Within r2SCAN, with a whole hole, Hg4BeSe5 [I-4] (element: Be, hole: whole) is found to have a position of the first maximum in the first derivative of the full-core-hole Be K-edge XAS spectrum of 114.1 eV, an energy of the first absorption maximum at the beryllium K edge in the full-core-hole (FCH) approximation of 116.9 eV, a σ_abs at the first Be K-edge XAS peak (FCH) of 8.670 Mb and an energy of the strongest Be K-edge peak (full core hole) of 116.9 eV.